{"compound": "VMo", "space_group": "Pmmn", "system": "(100) surface, 9.2 Å film", "method": "DFT-LDA", "remark": "doubtful: it includes the strain energy of another functional's geometry", "surface energy [J/m2]": 3.58}
{"compound": "AuInSb", "space_group": "F-43m, cubic", "system": "(110) surface, 4.7 Å film", "method": "r2SCAN+SOC", "remark": "doubtful: it includes the strain energy of another functional's geometry", "surface energy [J/m2]": 0.41}
{"compound": "Ti2PBi", "space_group": "P6_3/mmc, hexagonal", "system": "(11-20) surface, 3.6 Å film", "method": "DFT (PBEsol)", "surface energy [J/m2]": 1.21}
{"compound": "YHOSe", "space_group": "P2_1/m, monoclinic", "system": "(010) surface, 17.8 Å film", "method": "r2SCAN meta-GGA", "surface energy [J/m2]": 0.71}
{"compound": "μ-phase Ta6Ni7", "system": "(10-11) surface, 4.1 Å film", "method": "r2SCAN meta-GGA", "surface energy [J/m2]": 2.95}
{"compound": "Y6AlTe2", "space_group": "P-62m", "system": "(10-10) surface, 21.3 Å film", "method": "DFT-LDA", "remark": "doubtful: it includes the strain energy of another functional's geometry", "surface energy [J/m2]": 0.84}
{"compound": "NbNi2Al", "space_group": "P4/mmm", "system": "(110) surface, 17.6 Å film", "method": "HSE06 hybrid DFT", "remark": "doubtful: it includes the strain energy of another functional's geometry", "surface energy [J/m2]": 2.10}
{"compound": "Ca3Pd2", "space_group": "P4/mbm", "system": "(100) surface, 15.4 Å film", "method": "MACE-MPA-0 (machine-learned potential)", "surface energy [J/m2]": 0.67}
{"compound": "Ag2Te2S", "space_group": "C2/m, monoclinic", "system": "(010) surface, 4.2 Å film", "method": "HSE06 hybrid DFT", "remark": "doubtful: it includes the strain energy of another functional's geometry", "surface energy [J/m2]": 0.21}
{"compound": "V5Al", "space_group": "Cmmm", "system": "(100) surface, 6.4 Å film", "method": "BEEF-vdW", "remark": "doubtful: it includes the strain energy of another functional's geometry", "surface energy [J/m2]": 2.50}
{"compound": "Mn2Fe4Co", "space_group": "R3m, rhombohedral", "system": "(11-20) surface, 6.1 Å film", "method": "r2SCAN meta-GGA", "surface energy [J/m2]": 2.11}
{"compound": "Fe2Co5Ni2Si", "space_group": "P4/mmm, tetragonal", "system": "(110) surface, 6.9 Å film", "method": "BEEF-vdW", "remark": "doubtful: it includes the strain energy of another functional's geometry", "surface energy [J/m2]": 2.24}
{"compound": "Ti2Co", "space_group": "I4/mcm, tetragonal", "system": "(100) surface, 8.7 Å film", "method": "MEAM (force field)", "surface energy [J/m2]": 2.39}
{"compound": "lanthanum diarsenide (LaAs2)", "space_group": "P2_1/c, monoclinic", "system": "(010) surface, 10.2 Å film", "method": "rev-vdW-DF2", "remark": "doubtful: it includes the strain energy of another functional's geometry", "surface energy [J/m2]": 0.95}
{"compound": "ZnSiO3", "space_group": "Pnma", "system": "(100) surface, 9.8 Å film", "method": "HSE06 hybrid DFT", "surface energy [J/m2]": 1.02}
{"compound": "MgY2Sc", "space_group": "P4mm, tetragonal", "system": "(110) surface, 12.4 Å film", "method": "HISS", "remark": "doubtful: it includes the strain energy of another functional's geometry", "surface energy [J/m2]": 1.02}